DFT results

Crystal, Space group, Case, Theory, Calculated energy gap [eV]
ordered CrSe0.5Te0.5, No. 99, "2D form, 3 ML", GGA-PBE, 0.00